Computed values

formula, space group, theory, lattice constant a [Å], lattice constant b [Å], lattice constant c [Å], density [g/cm³], mean distance to the nearest neighbour [Å], β of the conventional cell [°]
CoSBr, C2/m, r2SCAN+rVV10, 12.92, 3.330, 5.982, 4.911, 2.281, 116.1